First-principles data

When CsCl-type ruthenium monoaluminide (+1% biaxial strain in the (111) plane) is calculated with PET-MAD-S 1.6 (machine-learned potential), the softest optical mode frequency at q = 0 (negative if unstable) is 303.8 cm^-1.
When antifluorite sodium monosulfide [Fm-3m] (+1.6% biaxial strain in the (001) plane, other dimensions held) is calculated with RPBE, the softest optical mode frequency at q = 0 (negative if unstable) is 175.4 cm^-1.
When orthorhombic Ag2Ga2SeTe3 [Fmm2] is calculated with MACE-MPA-0 (machine-learned potential), the softest optical mode frequency at q = 0 (negative if unstable) is -61.56 cm^-1.
We ran PET-MAD-S 1.6 (machine-learned potential) on tetragonal LiFeP [P4/nmm] and found that its softest optical mode frequency at q = 0 (negative if unstable) is 248.4 cm^-1.
We ran MACE-MPA-0 (machine-learned potential) on YInN2 [P4/mmm] and found that its softest optical mode frequency at q = 0 (negative if unstable) is 105.9 cm^-1.
When B4 magnesium monoxide is calculated with DFT (PBEsol), the softest optical mode frequency at q = 0 (negative if unstable) is 191.9 cm^-1, the direction-averaged optical dielectric constant is 3.010, the orientationally averaged refractive index in the long-wavelength limit is 1.735 and the Δn (n_e − n_o) is 0.032. As measured, MgO (periclase, Fm-3m) has a refractive index of 1.74 (visible light). As measured, MgO (phase not stated) has an electronic permittivity of 2.95 (optical frequencies).
When Ga7BN8 [Pm] is calculated with DFT (PBEsol), the softest optical mode frequency at q = 0 (negative if unstable) is 140.8 cm^-1, the direction-averaged optical dielectric constant is 5.870 and the orientationally averaged refractive index in the long-wavelength limit is 2.423.
When PdTe2 [P-3m1] (at 6 GPa) is calculated with PET-MAD-S 1.6 (machine-learned potential), the softest optical mode frequency at q = 0 (negative if unstable) is 79.56 cm^-1.
We ran DFT (PBE) on CuInSe2 [P-4m2] (+3% uniaxial strain along [001], other dimensions held) and found that its softest optical mode frequency at q = 0 (negative if unstable) is 55.29 cm^-1.
When hexagonal MoPb2 [P6222] is calculated with DFT (r2SCAN), the softest optical mode frequency at q = 0 (negative if unstable) is 46.31 cm^-1.
When t-zirconium(IV) oxide (-1% uniaxial strain along [001]) is calculated with rigid-ion Morse (force field) (remark: doubtful), the softest optical mode frequency at q = 0 (negative if unstable) is 443.1 cm^-1.
When TaZrW2 [P2/m] is calculated with DFT (PBEsol), the softest optical mode frequency at q = 0 (negative if unstable) is 118.7 cm^-1.
We ran DFT (LDA) on GaAlSb2 [P3m1] (+1.5% uniaxial strain along [1-100], other dimensions held) and found that its softest optical mode frequency at q = 0 (negative if unstable) is 40.77 cm^-1.
We ran rev-vdW-DF2 on rhombohedral bismuth sulphide [R-3m] (-0.75% biaxial strain in the (0001) plane) and found that its softest optical mode frequency at q = 0 (negative if unstable) is 42.48 cm^-1.
When orthorhombic CdZnGeO4 [Imma] is calculated with MACE-MPA-0 (machine-learned potential), the softest optical mode frequency at q = 0 (negative if unstable) is 61.35 cm^-1.
We ran PET-OMat-S (machine-learned potential) on orthorhombic TiW [Cmmm] and found that its softest optical mode frequency at q = 0 (negative if unstable) is 142.9 cm^-1.
We ran PET-OMat-S (machine-learned potential) on orthorhombic AgAu2 [Immm] (-4.5% biaxial strain in the (001) plane) and found that its softest optical mode frequency at q = 0 (negative if unstable) is 66.40 cm^-1.
We ran DFT (PBEsol) on orthorhombic gallium orthoniobate [Cmmm] and found that its softest optical mode frequency at q = 0 (negative if unstable) is 44.98 cm^-1 and its direction-averaged optical dielectric constant is 5.660.
When half-Heusler HfNiSi (+0.75% uniaxial strain along [001]) is calculated with DFT (PBEsol), the softest optical mode frequency at q = 0 (negative if unstable) is 244.8 cm^-1.
We ran MACE-MPA-0+D3(BJ) (machine-learned potential) on rhombohedral BaYbPI [R3m] and found that its softest optical mode frequency at q = 0 (negative if unstable) is 77.23 cm^-1.
We ran BLYP+D4 on cubic lanthanum aluminium oxide (+2.25% biaxial strain in the (001) plane, other dimensions held) and found that its softest optical mode frequency at q = 0 (negative if unstable) is 106.3 cm^-1.
We ran SevenNet-0 (machine-learned potential) on hexagonal trilithium arsenide [P6/mmm] and found that its softest optical mode frequency at q = 0 (negative if unstable) is 72.31 cm^-1.
When Au3Cu [Pm-3m] (+2% uniaxial strain along [001], other dimensions held) is calculated with PET-OMAD-S (machine-learned potential), the softest optical mode frequency at q = 0 (negative if unstable) is 79.61 cm^-1.
We ran GFN1-xTB (tight binding) on hexagonal ordered Sn0.5Ge0.5 [P63mc] and found that its softest optical mode frequency at q = 0 (negative if unstable) is 27.63 cm^-1.
When fluorite-type cobalt disilicide [Fm-3m] is calculated with PET-OMAD-S (machine-learned potential), the softest optical mode frequency at q = 0 (negative if unstable) is 330.8 cm^-1.
When rock-salt ZrN [Fm-3m] (+2.4% biaxial strain in the (001) plane) is calculated with DFT (PBEsol), the softest optical mode frequency at q = 0 (negative if unstable) is 435.1 cm^-1.
We ran PET-OMat-S (machine-learned potential) on trigonal GeZrCSn [P3m1] and found that its softest optical mode frequency at q = 0 (negative if unstable) is 47.86 cm^-1.
We ran PBE+D3(BJ) on trigonal Lu2S2Se [P-3m1] and found that its softest optical mode frequency at q = 0 (negative if unstable) is -39.27 cm^-1.
When tetragonal ordered Ge0.125Si0.875 [P-4m2] is calculated with DFT (PBE), the softest optical mode frequency at q = 0 (negative if unstable) is 101.8 cm^-1.
When cubic Li2AuSn [F-43m] (at 5 GPa) is calculated with PET-OMAD-S (machine-learned potential), the softest optical mode frequency at q = 0 (negative if unstable) is 137.2 cm^-1.
We ran DFT (PBE) on tetragonal Ge2BC2 [I4/mmm] and found that its softest optical mode frequency at q = 0 (negative if unstable) is -302.1 cm^-1.
We ran GFN1-xTB (tight binding) on a sheet of WS2 (+2% biaxial strain in its plane) and found that its softest optical mode frequency at q = 0 (negative if unstable) is 300.4 cm^-1.